formula, space group, theory, remark, ΔE_mix vs. I4/mmm Au₄Al₃ and I4/mmm Ag₄Al₃ [meV per atom]
Ag₅Au₃Al₆, Amm2, EAM (force field), doubtful: the cell and its end members may not have kept one structure, 0.147